Computed values

With PBEsol on r²SCAN geometries, we obtain for substitutional Pb on the Ta site at the maximum of the generalized stacking fault energy (GSFE) curve for 1/2[1-11] slip on the (110) plane in Ta (space group Im-3m) (remark: not checked against measurements) a segregation energy at the site closest to the fault plane (negative = bound) of -0.043 eV.

With PBEsol on r²SCAN geometries, we obtain for Sn replacing Sb at the coherent twin interface with (111) twin plane in GaSb (space group F-43m) (a rotation twin, charge -1) (remark: not checked against measurements) a dopant segregation energy at the site closest to the fault plane, taken from the side of the polar fault with the lower dopant energy, negative values meaning segregation is favored of 0.014 eV and a dopant segregation energy at the most favorable site near the fault, taken from the side of the polar fault with the lower dopant energy, negative values meaning segregation is favored of 0.000 eV.

With HSE06 on r²SCAN geometries (VASP), we obtain for As_Ga at the (111) intrinsic stacking fault in AsGa (space group F-43m) (charge 0) (remark: not checked against measurements) a segregation energy at the site closest to the fault plane (negative = bound) of -0.169 eV.

Calculations on boron interstitial at an intrinsic-type stacking fault with (111) fault plane in Ir (space group Fm-3m) with PBEsol on r²SCAN geometries (remark: not checked against measurements) yield an E_seg at the most favorable fault site, negative for attraction to the fault of 0.260 eV and a segregation energy at the lowest-energy site near the fault (negative = bound) of 0.022 eV.

Calculations on Hf replacing Ru at the I1 fault, (0001) plane, in Ru (space group P6_3/mmc) with r2SCAN (remark: not checked against measurements) yield a segregation energy at the site closest to the fault plane (negative = bound) of -0.384 eV.

Calculations on V on Si's site at the extrinsic stacking fault on (111) in SiC (space group F-43m) (charge +1) with HSE06 on r²SCAN geometries (remark: not checked against measurements) yield a dopant segregation energy at the site closest to the fault plane, taken from the side of the polar fault with the lower dopant energy, negative values meaning segregation is favored of 0.188 eV and a dopant segregation energy at the most favorable site near the fault, taken from the side of the polar fault with the lower dopant energy, negative values meaning segregation is favored of 0.056 eV.

Calculations on substitutional Cl on the Cu site at the maximum of the generalized stacking fault energy (GSFE) curve for 1/6[11-2] slip on the (111) plane in Cu (space group Fm-3m) with RPBE on r²SCAN geometries (remark: not checked against measurements) yield a segregation energy at the site closest to the fault plane (negative = bound) of -0.185 eV.

Calculations on Si on P's site at the antiphase boundary on (110) in InP (space group F-43m) (after sliding sideways from the ideal structure, charge -1) with PBEsol on r²SCAN geometries (remark: not checked against measurements; the reference site may not be converged) yield a segregation energy at the site closest to the fault plane (negative = bound) of -0.483 eV.

Calculations on Ga_Al at the (111) intrinsic stacking fault in AlAs (space group F-43m) (charge 0) with r2SCAN (remark: not checked against measurements) yield a segregation energy at the site closest to the fault plane (negative = bound) of 0.009 eV, a segregation energy at the lowest-energy site near the fault (negative = bound) of 0.002 eV and a Δγ per 1% of sites (dilute random solution estimate) of 0.2 mJ/m².

Calculations on Ge substituting for Ga at the (110) antiphase boundary in GaP (space group F-43m) (after sliding sideways from the ideal structure, charge +1) with PBEsol on r²SCAN geometries (remark: not checked against measurements; the reference site may not be converged) yield a segregation energy at the site closest to the fault plane (negative = bound) of -0.349 eV.

Calculations on P on O's site at the I2 stacking fault on (0001) in ZnO (space group P63mc) (charge -1) with PBEsol on r²SCAN geometries (remark: not checked against measurements) yield a dopant segregation energy at the site closest to the fault plane, taken from the side of the polar fault with the lower dopant energy, negative values meaning segregation is favored of -0.030 eV.

Calculations on Ga replacing Rh at the coherent twin interface with (111) twin plane in Rh (space group Fm-3m) with PBEsol on r²SCAN geometries (remark: not checked against measurements) yield a segregation energy at the site closest to the fault plane (negative = bound) of -0.076 eV and a segregation energy at the lowest-energy site near the fault (negative = bound) of -0.056 eV.

Calculations on Si-terminated CoSi2(111) with one Co atom 0.7 Å below the surface replaced by In (In relaxes off the site) with rev-vdW-DF2 (remark: this method missed its lab check on pure metals; the thin clean slab is slightly more stable with its upper planes slid; reference state: metastable, as a structure with a displaced host atom lies lower) yield a segregation energy ΔE_seg referenced to a like site 3.8 Å beneath the surface (negative values favour this site) of -2.71 eV.

With PBEsol on rescaled r²SCAN geometries (VASP), we obtain for Mo on Al's site at the antiphase boundary on (111) in Al3Sc (space group Pm-3m) (with a shift of 1/2[1-10]) (remark: not checked against measurements) a segregation energy at the site closest to the fault plane (negative = bound) of -0.031 eV and a segregation energy at the lowest-energy site near the fault (negative = bound) of -0.933 eV.

Calculations on S substituting for Ge at the I3-type (T2) stacking fault on the (0001) plane of Ge (space group P6_3/mmc) (charge 0) with PBEsol on rescaled r²SCAN geometries (VASP) (remark: not checked against measurements; a lower structure may be missing) yield a segregation energy at the site closest to the fault plane (negative = bound) of 0.103 eV.

With r²SCAN+rVV10 on rescaled rev-vdW-DF2 geometries, we obtain for Si-terminated IrSi(011) with one Ir atom 0.6 Å below the surface replaced by N (axes b < a < c, N relaxes off the site) (remark: the same calculation in rev-vdW-DF2 missed its lab check on pure metals; reference state: a whole plane shifted sideways, so it may depend on the slab's size) a segregation energy ΔE_seg referenced to a like site 3.5 Å beneath the surface (negative values favour this site) of -0.25 eV.

Calculations on W substituting for Ni at the (110) antiphase boundary in AlNi (space group Pm-3m) (with a shift of 1/2[1-11], after sliding sideways from the ideal structure) with r2SCAN (remark: not checked against measurements) yield a segregation energy at the site closest to the fault plane (negative = bound) of -0.238 eV.

With r2SCAN, we obtain for substitutional P on the Ag site at the maximum of the generalized stacking fault energy (GSFE) curve for 1/6[11-2] slip on the (111) plane in Ag (space group Fm-3m) (remark: not checked against measurements) a segregation energy at the site closest to the fault plane (negative = bound) of -0.064 eV and a Δγ per 1% of sites (dilute random solution estimate) of -2.9 mJ/m².

With PBEsol on rescaled r²SCAN geometries (VASP), we obtain for C_Al at the (111) intrinsic stacking fault in AlSb (space group F-43m) (charge +1) (remark: not checked against measurements; uncertain by about 0.005 eV from the potential step across the fault) a dopant segregation energy at the site closest to the fault plane, taken from the side of the polar fault with the lower dopant energy, negative values meaning segregation is favored of 0.007 eV and a dopant segregation energy at the most favorable site near the fault, taken from the side of the polar fault with the lower dopant energy, negative values meaning segregation is favored of -0.018 eV.

Calculations on Mg on Ga's site at the inversion domain boundary of the type IDB* on (10-10) in GaN (space group P63mc) (charge -1) with r2SCAN (remark: not checked against measurements) yield a segregation energy at the site closest to the fault plane (negative = bound) of -0.095 eV.

Calculations on Hf on W's site at the stacking fault on (110) in WSi2 (space group I4/mmm) (with a shift of 1/4[1-11]) with r2SCAN (remark: not checked against measurements) yield a segregation energy at the site closest to the fault plane (negative = bound) of -0.276 eV.

Calculations on Y on In's site at the intrinsic stacking fault on (111) in InSb (space group F-43m) (charge 0) with HSE06 on r²SCAN geometries (VASP) (remark: not checked against measurements) yield a segregation energy at the site closest to the fault plane (negative = bound) of -0.099 eV.

With rev-vdW-DF2, we obtain for Ta in place of one Si atom in the top plane of the Co/Si-terminated CoSi(100) surface (remark: this method missed its lab check on pure metals) a segregation energy ΔE_seg referenced to a like site 4.4 Å beneath the surface (negative values favour this site) of -0.12 eV.

With r2SCAN, we obtain for substitutional Ti on the Ru site at the [001](110) unstable stacking fault in AlRu (space group Pm-3m) (remark: not checked against measurements; the reference site may not be converged; this method probably overstates the magnetism; the straight path's top, though a path that relaxes sideways is lower) a segregation energy at the site closest to the fault plane (negative = bound) of 0.008 eV and a segregation energy at the lowest-energy site near the fault (negative = bound) of -0.105 eV.